Relaxed structures from a DFT study of the bcc Mo(001) / 6.7 N atoms per nm² / bcc Mo(001) junction

They can include metastable forms and reference structures, such as a clean host or a free molecule. Learned potentials proposed many of the starting structures, and made any amorphous part.

The stack (Mo84N4), relaxed in r2SCAN under constraints:
88
Lattice="7.0454 0 0 2.8182 8.4545 0 0 0 35" pbc="T T F"
Mo 4.932 0.705 6.5
Mo 0.705 2.114 6.5
Mo 3.523 3.523 6.5
Mo 6.341 4.932 6.5
Mo 2.114 6.341 6.5
Mo 4.932 7.75 6.5
Mo 0 0 8.075
Mo 2.818 1.409 8.075
Mo 5.636 2.818 8.075
Mo 1.409 4.227 8.075
Mo 4.227 5.636 8.075
Mo 7.045 7.045 8.075
Mo 4.932 0.705 9.651
Mo 0.705 2.114 9.651
Mo 3.523 3.523 9.651
Mo 6.341 4.932 9.651
Mo 2.114 6.341 9.651
Mo 4.932 7.75 9.651
Mo 0 0.001 11.23
Mo 2.821 1.41 11.228
Mo 5.636 2.819 11.181
Mo 1.409 4.229 11.23
Mo 4.23 5.638 11.228
Mo 7.045 7.046 11.181
Mo 4.932 0.703 12.797
Mo 3.508 3.53 12.779
Mo 6.341 4.93 12.797
Mo 4.917 7.757 12.779
Mo 0.724 2.11 12.85
Mo 2.133 6.337 12.85
Mo 5.636 2.813 14.202
Mo 7.045 7.041 14.202
Mo 0.018 0.006 14.448
Mo 2.817 1.413 14.389
Mo 1.427 4.233 14.448
Mo 4.227 5.64 14.389
Mo 3.531 3.517 15.864
Mo 4.94 7.744 15.864
Mo 4.973 0.702 16.172
Mo 7.685 2.178 16.192
N 5.709 2.947 16.195
Mo 6.382 4.929 16.172
Mo 9.094 6.406 16.192
N 7.118 7.174 16.195
Mo 0.116 0.002 17.855
Mo 2.81 1.424 17.876
N 3.566 3.658 17.851
Mo 1.525 4.229 17.855
Mo 4.219 5.651 17.876
N 4.975 7.885 17.851
Mo 5.653 2.81 18.182
Mo 7.062 7.037 18.182
Mo 0.72 2.122 19.598
Mo 2.129 6.349 19.598
Mo 4.961 0.7 19.657
Mo 6.37 4.927 19.657
Mo 3.548 3.514 19.844
Mo 4.957 7.741 19.844
Mo 0.009 0.001 21.196
Mo 2.843 1.401 21.249
Mo 1.418 4.229 21.196
Mo 4.252 5.628 21.249
Mo 5.679 2.809 21.267
Mo 7.088 7.036 21.267
Mo 4.957 0.7 22.818
Mo 0.732 2.109 22.816
Mo 6.366 4.927 22.818
Mo 2.141 6.336 22.816
Mo 3.55 3.517 22.865
Mo 4.959 7.745 22.865
Mo 2.844 1.402 24.396
Mo 5.663 2.811 24.396
Mo 1.435 4.22 24.396
Mo 4.253 5.629 24.396
Mo 7.072 7.038 24.396
Mo 2.844 8.447 24.396
Mo 4.958 0.698 25.971
Mo 0.731 2.107 25.971
Mo 3.549 3.516 25.971
Mo 6.367 4.925 25.971
Mo 2.14 6.334 25.971
Mo 4.958 7.743 25.971
Mo 2.844 1.402 27.546
Mo 5.663 2.811 27.546
Mo 1.435 4.22 27.546
Mo 4.253 5.629 27.546
Mo 7.072 7.038 27.546
Mo 2.844 8.447 27.546

The stack (Mo84N4), relaxed in r2SCAN under constraints:
88
Lattice="7.0454 0 0 2.8182 8.4545 0 0 0 35" pbc="T T F"
Mo 4.932 0.705 6.5
Mo 0.705 2.114 6.5
Mo 3.523 3.523 6.5
Mo 6.341 4.932 6.5
Mo 2.114 6.341 6.5
Mo 4.932 7.75 6.5
Mo 0 0 8.075
Mo 2.818 1.409 8.075
Mo 5.636 2.818 8.075
Mo 1.409 4.227 8.075
Mo 4.227 5.636 8.075
Mo 7.045 7.045 8.075
Mo 4.932 0.705 9.651
Mo 0.705 2.114 9.651
Mo 3.523 3.523 9.651
Mo 6.341 4.932 9.651
Mo 2.114 6.341 9.651
Mo 4.932 7.75 9.651
Mo 2.811 1.403 11.233
Mo 5.633 2.815 11.224
Mo 1.412 4.229 11.228
Mo 4.231 5.637 11.229
Mo 7.051 7.044 11.232
Mo 2.817 8.45 11.175
Mo 4.918 0.704 12.818
Mo 0.709 2.128 12.765
Mo 3.524 3.523 12.783
Mo 6.338 4.934 12.79
Mo 9.151 6.322 12.815
Mo 4.947 7.746 12.832
Mo 9.859 8.445 14.173
Mo 2.837 1.391 14.438
Mo 5.632 2.809 14.37
Mo 1.412 4.229 14.414
Mo 4.221 5.646 14.405
Mo 7.041 7.05 14.441
Mo 7.699 2.047 15.849
Mo 3.531 3.523 15.809
Mo 6.36 4.958 15.835
Mo 2.144 6.42 16.128
Mo 4.968 0.655 16.179
Mo 4.89 7.77 16.193
N 2.813 8.433 16.189
Mo 2.877 1.42 17.819
N 7.787 2.307 17.811
Mo 5.513 2.774 17.822
N 3.492 3.502 17.814
Mo 1.506 4.332 17.787
N 6.383 4.839 17.818
Mo 4.255 5.566 17.816
Mo 6.995 6.976 17.825
Mo 0.016 0.01 18.185
Mo 4.919 0.689 19.535
Mo 2.134 6.375 19.533
Mo 4.954 7.744 19.538
Mo 7.729 2.094 19.796
Mo 3.524 3.53 19.831
Mo 6.377 4.938 19.812
Mo 2.831 1.387 21.185
Mo 5.636 2.801 21.221
Mo 1.42 4.232 21.231
Mo 4.228 5.646 21.181
Mo 7.056 7.05 21.167
Mo 2.821 8.437 21.243
Mo 4.942 0.699 22.78
Mo 0.716 2.105 22.829
Mo 3.53 3.519 22.84
Mo 6.345 4.931 22.836
Mo 2.114 6.336 22.78
Mo 4.94 7.745 22.774
Mo 2.825 1.402 24.365
Mo 5.643 2.812 24.365
Mo 1.416 4.221 24.365
Mo 4.234 5.63 24.365
Mo 7.052 7.039 24.365
Mo 2.825 8.448 24.365
Mo 4.939 0.698 25.94
Mo 0.711 2.107 25.94
Mo 3.529 3.516 25.94
Mo 6.348 4.925 25.94
Mo 2.12 6.334 25.94
Mo 4.939 7.743 25.94
Mo 2.825 1.402 27.515
Mo 5.643 2.812 27.515
Mo 1.416 4.221 27.515
Mo 4.234 5.63 27.515
Mo 7.052 7.039 27.515
Mo 2.825 8.448 27.515

The stack (Mo84N4), relaxed in r2SCAN under constraints:
88
Lattice="7.0454 0 0 2.8182 8.4545 0 0 0 35" pbc="T T F"
Mo 4.932 0.705 6.5
Mo 0.705 2.114 6.5
Mo 3.523 3.523 6.5
Mo 6.341 4.932 6.5
Mo 2.114 6.341 6.5
Mo 4.932 7.75 6.5
Mo 0 0 8.075
Mo 2.818 1.409 8.075
Mo 5.636 2.818 8.075
Mo 1.409 4.227 8.075
Mo 4.227 5.636 8.075
Mo 7.045 7.045 8.075
Mo 4.932 0.705 9.651
Mo 0.705 2.114 9.651
Mo 3.523 3.523 9.651
Mo 6.341 4.932 9.651
Mo 2.114 6.341 9.651
Mo 4.932 7.75 9.651
Mo 2.826 1.4 11.178
Mo 5.637 2.814 11.182
Mo 8.45 4.23 11.18
Mo 4.223 5.641 11.232
Mo 7.054 7.05 11.245
Mo 2.826 8.45 11.236
Mo 4.947 0.684 12.832
Mo 0.704 2.099 12.798
Mo 3.522 3.531 12.793
Mo 6.331 4.95 12.752
Mo 9.159 6.354 12.847
Mo 4.932 7.742 12.854
Mo 2.815 1.391 14.205
Mo 5.647 2.824 14.192
Mo 1.415 4.237 14.202
Mo 4.242 5.655 14.465
Mo 7.057 7.043 14.494
Mo 2.824 8.417 14.506
Mo 6.279 4.942 15.828
Mo 4.998 0.714 16.211
N 2.887 1.483 16.198
Mo 0.677 1.974 16.203
N 5.727 2.731 16.197
Mo 3.573 3.601 16.225
N 1.555 4.099 16.19
Mo 2.165 6.285 16.176
Mo 4.972 7.825 16.194
N 6.402 4.97 17.84
Mo 4.332 5.637 17.852
Mo 7.072 6.976 17.853
Mo 2.845 8.396 17.861
Mo 2.833 1.384 18.178
Mo 5.698 2.881 18.185
Mo 1.423 4.252 18.168
Mo 4.986 0.689 19.539
Mo 0.741 2.088 19.634
Mo 3.55 3.528 19.622
Mo 2.166 6.349 19.562
Mo 4.968 7.733 19.579
Mo 6.374 4.937 19.856
Mo 2.861 1.392 21.217
Mo 1.464 4.216 21.243
Mo 4.247 5.64 21.189
Mo 7.096 7.062 21.183
Mo 2.864 8.442 21.156
Mo 5.671 2.789 21.251
Mo 4.969 0.689 22.774
Mo 0.744 2.095 22.781
Mo 3.57 3.515 22.787
Mo 6.387 4.925 22.838
Mo 2.154 6.343 22.776
Mo 4.971 7.739 22.776
Mo 2.86 1.399 24.358
Mo 5.678 2.808 24.358
Mo 1.451 4.217 24.358
Mo 4.269 5.626 24.358
Mo 7.087 7.035 24.358
Mo 2.86 8.444 24.358
Mo 4.974 0.694 25.933
Mo 0.746 2.104 25.933
Mo 3.564 3.513 25.933
Mo 6.383 4.922 25.933
Mo 2.155 6.331 25.933
Mo 4.974 7.74 25.933
Mo 2.86 1.399 27.509
Mo 5.678 2.808 27.509
Mo 1.451 4.217 27.509
Mo 4.269 5.626 27.509
Mo 7.087 7.035 27.509
Mo 2.86 8.444 27.509

The stack (Mo84N4), relaxed in r2SCAN under constraints:
88
Lattice="7.0454 0 0 2.8182 8.4545 0 0 0 35" pbc="T T F"
Mo 4.932 0.705 6.5
Mo 0.705 2.114 6.5
Mo 3.523 3.523 6.5
Mo 6.341 4.932 6.5
Mo 2.114 6.341 6.5
Mo 4.932 7.75 6.5
Mo 0 0 8.075
Mo 2.818 1.409 8.075
Mo 5.636 2.818 8.075
Mo 1.409 4.227 8.075
Mo 4.227 5.636 8.075
Mo 7.045 7.045 8.075
Mo 4.932 0.705 9.651
Mo 0.705 2.114 9.651
Mo 3.523 3.523 9.651
Mo 6.341 4.932 9.651
Mo 2.114 6.341 9.651
Mo 4.932 7.75 9.651
Mo 7.041 0.001 11.188
Mo 2.818 1.409 11.229
Mo 5.641 2.817 11.189
Mo 8.45 4.229 11.188
Mo 4.227 5.636 11.229
Mo 7.05 7.044 11.189
Mo 4.929 0.705 12.809
Mo 0.708 2.113 12.809
Mo 3.523 3.523 12.82
Mo 6.338 4.932 12.809
Mo 2.117 6.34 12.809
Mo 4.932 7.75 12.82
Mo 5.609 2.826 14.231
Mo 1.436 4.219 14.229
Mo 7.019 7.053 14.231
Mo 2.846 8.447 14.23
Mo 2.819 1.409 14.458
Mo 4.229 5.636 14.458
N 6.989 0.02 16.216
Mo 4.764 0.76 16.231
Mo 0.874 2.058 16.231
N 5.7 2.797 16.216
Mo 3.52 3.523 16.213
N 8.399 4.247 16.216
Mo 6.173 4.987 16.231
Mo 2.283 6.285 16.231
N 7.109 7.024 16.216
Mo 4.93 7.751 16.213
Mo 2.82 1.409 17.947
Mo 4.229 5.636 17.947
Mo 5.611 2.827 18.192
Mo 1.435 4.218 18.193
Mo 7.02 7.054 18.192
Mo 2.844 8.446 18.193
Mo 4.929 0.705 19.638
Mo 0.708 2.113 19.638
Mo 3.523 3.523 19.623
Mo 6.338 4.933 19.638
Mo 2.117 6.34 19.638
Mo 4.932 7.75 19.623
Mo 7.041 0.002 21.237
Mo 2.818 1.409 21.192
Mo 5.641 2.816 21.237
Mo 8.45 4.229 21.237
Mo 4.228 5.636 21.192
Mo 7.05 7.044 21.237
Mo 4.932 0.705 22.795
Mo 0.705 2.113 22.795
Mo 3.523 3.523 22.793
Mo 6.341 4.932 22.795
Mo 2.114 6.34 22.795
Mo 4.932 7.75 22.793
Mo 0 0 24.368
Mo 2.818 1.409 24.368
Mo 5.637 2.818 24.368
Mo 1.409 4.227 24.368
Mo 4.227 5.636 24.368
Mo 7.046 7.045 24.368
Mo 4.932 0.704 25.944
Mo 0.705 2.114 25.944
Mo 3.523 3.523 25.944
Mo 6.341 4.932 25.944
Mo 2.114 6.341 25.944
Mo 4.932 7.75 25.944
Mo 0 0 27.519
Mo 2.818 1.409 27.519
Mo 5.637 2.818 27.519
Mo 1.409 4.227 27.519
Mo 4.227 5.636 27.519
Mo 7.046 7.045 27.519

The stack (Mo84N4), relaxed in r2SCAN under constraints:
88
Lattice="7.0454 0 0 2.8182 8.4545 0 0 0 35" pbc="T T F"
Mo 4.932 0.705 6.5
Mo 0.705 2.114 6.5
Mo 3.523 3.523 6.5
Mo 6.341 4.932 6.5
Mo 2.114 6.341 6.5
Mo 4.932 7.75 6.5
Mo 0 0 8.075
Mo 2.818 1.409 8.075
Mo 5.636 2.818 8.075
Mo 1.409 4.227 8.075
Mo 4.227 5.636 8.075
Mo 7.045 7.045 8.075
Mo 4.932 0.705 9.651
Mo 0.705 2.114 9.651
Mo 3.523 3.523 9.651
Mo 6.341 4.932 9.651
Mo 2.114 6.341 9.651
Mo 4.932 7.75 9.651
Mo 0.003 0.005 11.228
Mo 2.822 1.411 11.232
Mo 5.632 2.816 11.232
Mo 8.452 4.223 11.228
Mo 4.222 5.631 11.22
Mo 7.05 7.051 11.22
Mo 6.338 4.927 12.747
Mo 4.934 7.755 12.747
Mo 4.94 0.71 12.827
Mo 0.705 2.114 12.849
Mo 3.515 3.517 12.827
Mo 2.114 6.341 12.793
Mo 0.006 0.003 14.378
Mo 2.832 1.412 14.39
Mo 5.623 2.815 14.39
Mo 8.449 4.224 14.378
Mo 4.205 5.616 14.352
Mo 7.068 7.065 14.352
Mo 6.318 4.933 15.714
Mo 4.955 7.749 15.714
Mo 2.114 6.341 15.936
Mo 5.036 0.745 16.087
Mo 0.705 2.114 16.078
Mo 3.419 3.483 16.087
Mo 2.939 1.061 17.702
N 6.347 1.411 17.711
N 2.108 2.816 17.711
Mo 5.516 3.166 17.702
Mo 8.245 4.544 17.709
N 6.232 5.14 17.715
Mo 4.147 5.626 17.714
Mo 7.125 7.056 17.714
N 5.041 7.542 17.715
Mo 3.028 8.138 17.709
Mo 5.033 0.741 19.366
Mo 0.705 2.114 19.386
Mo 3.422 3.486 19.366
Mo 2.114 6.341 19.512
Mo 6.318 4.934 19.72
Mo 4.955 7.748 19.72
Mo 0.004 0.005 21.038
Mo 2.827 1.414 21.025
Mo 5.628 2.814 21.025
Mo 8.451 4.223 21.038
Mo 4.206 5.615 21.068
Mo 7.067 7.066 21.068
Mo 4.938 0.711 22.613
Mo 0.705 2.114 22.6
Mo 3.516 3.516 22.613
Mo 2.114 6.341 22.646
Mo 6.338 4.925 22.687
Mo 4.935 7.757 22.687
Mo 0 0 24.194
Mo 2.818 1.409 24.194
Mo 5.636 2.818 24.194
Mo 1.409 4.227 24.194
Mo 4.227 5.636 24.194
Mo 7.045 7.045 24.194
Mo 4.932 0.704 25.769
Mo 0.705 2.114 25.769
Mo 3.523 3.523 25.769
Mo 6.341 4.932 25.769
Mo 2.114 6.341 25.769
Mo 4.932 7.75 25.769
Mo 0 0 27.345
Mo 2.818 1.409 27.345
Mo 5.636 2.818 27.345
Mo 1.409 4.227 27.345
Mo 4.227 5.636 27.345
Mo 7.045 7.045 27.345

The stack (Mo84N4), relaxed in r2SCAN under constraints:
88
Lattice="7.0454 0 0 2.8182 8.4545 0 0 0 35" pbc="T T F"
Mo 4.932 0.705 6.5
Mo 0.705 2.114 6.5
Mo 3.523 3.523 6.5
Mo 6.341 4.932 6.5
Mo 2.114 6.341 6.5
Mo 4.932 7.75 6.5
Mo 0 0 8.075
Mo 2.818 1.409 8.075
Mo 5.636 2.818 8.075
Mo 1.409 4.227 8.075
Mo 4.227 5.636 8.075
Mo 7.045 7.045 8.075
Mo 4.932 0.705 9.651
Mo 0.705 2.114 9.651
Mo 3.523 3.523 9.651
Mo 6.341 4.932 9.651
Mo 2.114 6.341 9.651
Mo 4.932 7.75 9.651
Mo 7.046 0.003 11.241
Mo 2.82 1.407 11.241
Mo 5.64 2.811 11.229
Mo 1.413 4.223 11.171
Mo 4.225 5.64 11.171
Mo 7.043 7.053 11.228
Mo 6.341 4.931 12.743
Mo 4.932 0.703 12.807
Mo 0.702 2.097 12.841
Mo 3.535 3.501 12.817
Mo 9.148 6.364 12.817
Mo 4.936 7.768 12.841
Mo 8.432 4.239 14.179
Mo 4.252 5.631 14.177
Mo 5.628 2.789 14.392
Mo 7.053 7.059 14.385
Mo 0.017 0.004 14.481
Mo 2.807 1.411 14.481
Mo 4.929 0.682 15.863
Mo 6.32 4.904 15.869
Mo 0.769 2.18 16.177
Mo 3.467 3.6 16.189
N 1.419 4.25 16.187
N 4.244 5.652 16.19
Mo 2.19 6.302 16.189
Mo 4.885 7.719 16.178
Mo 7.024 0.068 17.828
N 4.986 0.852 17.839
Mo 2.882 1.404 17.831
Mo 5.639 2.788 17.866
N 6.41 5.117 17.859
Mo 7.058 7.067 17.866
Mo 8.413 4.249 18.201
Mo 4.29 5.666 18.206
Mo 0.724 2.113 19.605
Mo 3.524 3.527 19.624
Mo 2.135 6.368 19.63
Mo 4.932 7.787 19.607
Mo 4.933 0.694 19.827
Mo 6.343 4.929 19.861
Mo 0.021 0.008 21.195
Mo 2.813 1.419 21.194
Mo 5.64 2.813 21.243
Mo 7.053 7.052 21.246
Mo 1.437 4.225 21.268
Mo 4.214 5.652 21.27
Mo 0.71 2.116 22.806
Mo 3.53 3.525 22.813
Mo 2.121 6.352 22.815
Mo 4.942 7.76 22.807
Mo 4.938 0.711 22.861
Mo 6.348 4.937 22.861
Mo 0.007 0.005 24.391
Mo 2.825 1.414 24.391
Mo 5.643 2.823 24.391
Mo 1.416 4.232 24.391
Mo 4.234 5.641 24.391
Mo 7.052 7.05 24.391
Mo 4.939 0.709 25.967
Mo 0.711 2.119 25.967
Mo 3.53 3.528 25.967
Mo 6.348 4.937 25.967
Mo 2.121 6.346 25.967
Mo 4.939 7.755 25.967
Mo 0.007 0.005 27.542
Mo 2.825 1.414 27.542
Mo 5.643 2.823 27.542
Mo 1.416 4.232 27.542
Mo 4.234 5.641 27.542
Mo 7.052 7.05 27.542

The stack (Mo84N4), relaxed in r2SCAN under constraints:
88
Lattice="7.0454 0 0 2.8182 8.4545 0 0 0 35" pbc="T T F"
Mo 4.932 0.705 6.5
Mo 0.705 2.114 6.5
Mo 3.523 3.523 6.5
Mo 6.341 4.932 6.5
Mo 2.114 6.341 6.5
Mo 4.932 7.75 6.5
Mo 0 0 8.075
Mo 2.818 1.409 8.075
Mo 5.636 2.818 8.075
Mo 1.409 4.227 8.075
Mo 4.227 5.636 8.075
Mo 7.045 7.045 8.075
Mo 4.932 0.705 9.651
Mo 0.705 2.114 9.651
Mo 3.523 3.523 9.651
Mo 6.341 4.932 9.651
Mo 2.114 6.341 9.651
Mo 4.932 7.75 9.651
Mo 2.824 1.4 11.165
Mo 5.634 2.819 11.168
Mo 8.453 4.234 11.17
Mo 4.226 5.641 11.238
Mo 7.041 7.046 11.248
Mo 2.817 8.448 11.231
Mo 4.936 0.672 12.819
Mo 0.704 2.1 12.773
Mo 3.53 3.542 12.772
Mo 6.335 4.949 12.804
Mo 9.161 6.352 12.842
Mo 4.92 7.748 12.835
Mo 2.807 1.404 14.16
Mo 5.635 2.812 14.163
Mo 1.442 4.254 14.17
Mo 4.281 5.675 14.535
Mo 9.804 8.418 14.472
Mo 7.004 7.018 14.552
Mo 4.947 0.66 16.173
N 2.762 1.607 16.16
Mo 7.691 2.073 16.167
N 5.481 2.693 16.161
Mo 3.574 3.627 16.177
N 1.489 4.074 16.161
Mo 6.469 4.562 16.165
Mo 2.102 6.284 16.163
N 5.621 6.323 16.167
Mo 4.818 8.108 16.165
Mo 7.005 7.012 17.746
Mo 4.281 5.676 17.77
Mo 9.804 8.414 17.832
Mo 1.438 4.253 18.144
Mo 2.817 1.407 18.154
Mo 5.635 2.808 18.151
Mo 4.936 0.671 19.521
Mo 6.337 4.948 19.533
Mo 2.119 6.353 19.497
Mo 4.919 7.746 19.501
Mo 0.705 2.1 19.561
Mo 3.533 3.542 19.566
Mo 8.455 4.233 21.149
Mo 4.228 5.642 21.075
Mo 7.042 7.045 21.063
Mo 2.816 8.446 21.084
Mo 2.821 1.401 21.152
Mo 5.635 2.818 21.15
Mo 4.929 0.694 22.682
Mo 0.702 2.107 22.689
Mo 3.526 3.528 22.69
Mo 6.346 4.937 22.683
Mo 2.117 6.344 22.677
Mo 4.928 7.744 22.676
Mo 2.818 1.408 24.258
Mo 5.636 2.817 24.258
Mo 1.409 4.226 24.258
Mo 4.227 5.635 24.258
Mo 7.045 7.044 24.258
Mo 2.818 8.453 24.258
Mo 4.931 0.703 25.833
Mo 0.704 2.112 25.833
Mo 3.522 3.521 25.833
Mo 6.34 4.93 25.833
Mo 2.113 6.339 25.833
Mo 4.931 7.749 25.833
Mo 2.818 1.408 27.409
Mo 5.636 2.817 27.409
Mo 1.409 4.226 27.409
Mo 4.227 5.635 27.409
Mo 7.045 7.044 27.409
Mo 2.818 8.453 27.409

The stack (Mo84N4), relaxed in r2SCAN under constraints:
88
Lattice="7.0454 0 0 2.8182 8.4545 0 0 0 35" pbc="T T F"
Mo 4.932 0.705 6.5
Mo 0.705 2.114 6.5
Mo 3.523 3.523 6.5
Mo 6.341 4.932 6.5
Mo 2.114 6.341 6.5
Mo 4.932 7.75 6.5
Mo 0 0 8.075
Mo 2.818 1.409 8.075
Mo 5.636 2.818 8.075
Mo 1.409 4.227 8.075
Mo 4.227 5.636 8.075
Mo 7.045 7.045 8.075
Mo 4.932 0.705 9.651
Mo 0.705 2.114 9.651
Mo 3.523 3.523 9.651
Mo 6.341 4.932 9.651
Mo 2.114 6.341 9.651
Mo 4.932 7.75 9.651
Mo 0.005 0.004 11.241
Mo 2.821 1.405 11.239
Mo 5.634 2.812 11.166
Mo 1.409 4.223 11.214
Mo 4.224 5.643 11.164
Mo 7.046 7.053 11.227
Mo 4.938 0.696 12.844
Mo 0.711 2.113 12.821
Mo 3.502 3.5 12.796
Mo 6.357 4.938 12.793
Mo 9.149 6.359 12.755
Mo 4.944 7.764 12.824
Mo 4.22 5.634 14.139
Mo 5.616 2.808 14.159
Mo 1.413 4.214 14.371
Mo 7.094 7.056 14.442
Mo 0.037 0.024 14.452
Mo 2.769 1.392 14.543
Mo 2.15 6.292 15.809
Mo 5.064 7.421 16.127
N 1.474 0.743 16.213
Mo 4.944 0.791 16.152
Mo 7.541 2.427 16.197
N 5.525 2.916 16.166
Mo 3.468 3.538 16.162
Mo 6.345 4.932 16.164
N 4.295 5.491 16.154
Mo 2.76 1.385 17.789
N 9.176 6.405 17.799
Mo 7.157 7.075 17.802
Mo 2.86 8.414 17.752
Mo 1.453 4.296 17.871
Mo 5.606 2.81 18.165
Mo 4.201 5.681 18.163
Mo 4.938 0.713 19.529
Mo 0.719 2.138 19.498
Mo 6.345 4.96 19.542
Mo 4.962 7.781 19.536
Mo 3.512 3.518 19.561
Mo 2.128 6.37 19.802
Mo 0.022 0.039 21.105
Mo 2.829 1.428 21.091
Mo 1.418 4.232 21.136
Mo 7.04 7.077 21.126
Mo 5.647 2.834 21.164
Mo 4.26 5.654 21.192
Mo 4.941 0.727 22.707
Mo 0.713 2.133 22.705
Mo 3.531 3.536 22.71
Mo 6.359 4.952 22.717
Mo 4.946 7.778 22.71
Mo 2.129 6.365 22.776
Mo 0.013 0.021 24.288
Mo 2.831 1.43 24.288
Mo 5.65 2.839 24.288
Mo 1.422 4.248 24.288
Mo 4.241 5.657 24.288
Mo 7.059 7.066 24.288
Mo 4.945 0.725 25.864
Mo 0.718 2.134 25.864
Mo 3.536 3.543 25.864
Mo 6.354 4.952 25.864
Mo 2.127 6.362 25.864
Mo 4.945 7.771 25.864
Mo 0.013 0.021 27.439
Mo 2.831 1.43 27.439
Mo 5.65 2.839 27.439
Mo 1.422 4.248 27.439
Mo 4.241 5.657 27.439
Mo 7.059 7.066 27.439

The stack (Mo84N4), relaxed in r2SCAN under constraints:
88
Lattice="7.0454 0 0 2.8182 8.4545 0 0 0 35" pbc="T T F"
Mo 4.932 0.705 6.5
Mo 0.705 2.114 6.5
Mo 3.523 3.523 6.5
Mo 6.341 4.932 6.5
Mo 2.114 6.341 6.5
Mo 4.932 7.75 6.5
Mo 0 0 8.075
Mo 2.818 1.409 8.075
Mo 5.636 2.818 8.075
Mo 1.409 4.227 8.075
Mo 4.227 5.636 8.075
Mo 7.045 7.045 8.075
Mo 4.932 0.705 9.651
Mo 0.705 2.114 9.651
Mo 3.523 3.523 9.651
Mo 6.341 4.932 9.651
Mo 2.114 6.341 9.651
Mo 4.932 7.75 9.651
Mo 7.047 0.008 11.241
Mo 2.817 1.401 11.241
Mo 5.641 2.808 11.229
Mo 1.411 4.221 11.177
Mo 4.226 5.642 11.176
Mo 7.041 7.056 11.229
Mo 0.698 2.09 12.834
Mo 3.531 3.495 12.757
Mo 6.34 4.932 12.793
Mo 9.151 6.368 12.755
Mo 4.938 7.774 12.834
Mo 4.932 0.704 12.886
Mo 8.439 4.224 14.166
Mo 4.242 5.641 14.166
Mo 5.644 2.805 14.449
Mo 7.043 7.057 14.45
Mo 0.006 0.011 14.488
Mo 2.815 1.398 14.487
Mo 3.527 3.531 15.845
Mo 2.111 6.331 15.844
Mo 4.934 0.705 16.145
Mo 0.723 2.162 16.169
N 8.432 4.18 16.169
Mo 6.337 4.932 16.163
N 4.274 5.679 16.17
Mo 4.921 7.702 16.169
Mo 2.851 1.442 17.846
Mo 5.577 2.82 17.837
N 9.133 6.393 17.849
Mo 7.108 7.045 17.838
Mo 9.835 8.421 17.844
N 3.558 3.468 17.85
Mo 8.41 4.26 18.164
Mo 4.266 5.607 18.166
Mo 7.745 2.103 19.521
Mo 4.938 7.761 19.521
Mo 4.933 0.704 19.555
Mo 6.341 4.932 19.622
Mo 3.516 3.515 19.853
Mo 2.12 6.349 19.853
Mo 7.052 0.025 21.17
Mo 2.811 1.385 21.17
Mo 5.648 2.803 21.165
Mo 7.034 7.061 21.166
Mo 8.438 4.21 21.269
Mo 4.243 5.654 21.27
Mo 4.932 0.705 22.778
Mo 0.703 2.102 22.777
Mo 3.517 3.516 22.838
Mo 6.341 4.932 22.796
Mo 2.119 6.349 22.838
Mo 4.934 7.762 22.777
Mo 0 0 24.363
Mo 2.818 1.41 24.363
Mo 5.636 2.819 24.363
Mo 1.409 4.228 24.363
Mo 4.227 5.637 24.363
Mo 7.045 7.046 24.363
Mo 4.932 0.705 25.938
Mo 0.704 2.114 25.938
Mo 3.523 3.523 25.938
Mo 6.341 4.932 25.938
Mo 2.114 6.341 25.938
Mo 4.932 7.75 25.938
Mo 0 0 27.513
Mo 2.818 1.41 27.513
Mo 5.636 2.819 27.513
Mo 1.409 4.228 27.513
Mo 4.227 5.637 27.513
Mo 7.045 7.046 27.513

The stack (Mo84N4), relaxed in r2SCAN under constraints:
88
Lattice="7.0454 0 0 2.8182 8.4545 0 0 0 35" pbc="T T F"
Mo 4.932 0.705 6.5
Mo 0.705 2.114 6.5
Mo 3.523 3.523 6.5
Mo 6.341 4.932 6.5
Mo 2.114 6.341 6.5
Mo 4.932 7.75 6.5
Mo 0 0 8.075
Mo 2.818 1.409 8.075
Mo 5.636 2.818 8.075
Mo 1.409 4.227 8.075
Mo 4.227 5.636 8.075
Mo 7.045 7.045 8.075
Mo 4.932 0.705 9.651
Mo 0.705 2.114 9.651
Mo 3.523 3.523 9.651
Mo 6.341 4.932 9.651
Mo 2.114 6.341 9.651
Mo 4.932 7.75 9.651
Mo 0.003 0.003 11.214
Mo 2.825 1.411 11.174
Mo 5.64 2.826 11.237
Mo 8.453 4.229 11.236
Mo 4.222 5.637 11.178
Mo 7.045 7.043 11.222
Mo 4.959 0.707 12.752
Mo 7.742 2.125 12.826
Mo 3.522 3.524 12.802
Mo 6.344 4.939 12.821
Mo 9.136 6.335 12.831
Mo 4.929 7.744 12.78
Mo 2.856 1.406 14.161
Mo 4.194 5.614 14.187
Mo 0.004 0.006 14.374
Mo 7.047 7.054 14.387
Mo 5.698 2.858 14.469
Mo 8.401 4.244 14.479
Mo 4.952 0.683 15.811
N 2.993 1.572 16.148
Mo 4.907 7.768 16.142
Mo 0.964 1.877 16.163
N 6.997 3.524 16.189
Mo 3.476 3.556 16.161
Mo 6.13 5.258 16.214
N 4.15 5.879 16.169
Mo 9.158 6.383 16.153
N 4.971 0.76 17.809
Mo 5.679 2.791 17.767
Mo 8.367 4.249 17.809
Mo 6.971 0.063 17.868
Mo 7.075 7.128 17.861
Mo 2.862 1.403 18.139
Mo 4.157 5.644 18.142
Mo 7.743 2.134 19.535
Mo 6.324 4.965 19.497
Mo 9.117 6.359 19.539
Mo 3.497 3.55 19.566
Mo 4.905 7.762 19.57
Mo 4.922 0.736 19.812
Mo 7.044 0.017 21.132
Mo 5.624 2.863 21.117
Mo 8.431 4.254 21.082
Mo 7.023 7.053 21.135
Mo 2.782 1.44 21.188
Mo 4.202 5.658 21.159
Mo 7.726 2.142 22.716
Mo 3.5 3.553 22.711
Mo 6.319 4.955 22.706
Mo 9.138 6.362 22.713
Mo 4.914 7.771 22.719
Mo 4.908 0.73 22.78
Mo 7.023 0.026 24.291
Mo 2.796 1.435 24.291
Mo 5.614 2.844 24.291
Mo 8.432 4.253 24.291
Mo 4.205 5.662 24.291
Mo 7.023 7.071 24.291
Mo 4.909 0.73 25.866
Mo 7.727 2.139 25.866
Mo 3.5 3.548 25.866
Mo 6.318 4.957 25.866
Mo 9.137 6.366 25.866
Mo 4.909 7.776 25.866
Mo 7.023 0.026 27.442
Mo 2.796 1.435 27.442
Mo 5.614 2.844 27.442
Mo 8.432 4.253 27.442
Mo 4.205 5.662 27.442
Mo 7.023 7.071 27.442
